Computed values

According to HSE06, a neutral La vacancy (next to 1 As, 2 S and 3 Te) in La8AsTe4S3 (R-3m) (32-atom cell) has a near-Fermi-level density of states (DOS, window half-width ≈ 0.4 eV) of 0.344 states/eV per atom.
At the LDA (VWN) level, hexagonal PrNiZn (P6̄2m) shows a near-Fermi-level density of states (DOS, window half-width ≈ 0.4 eV) of 2.945 states/eV per atom, a spin polarization near E_F of 73.16 % and a maximum spin magnetic moment on a single atom of 1.916 μB.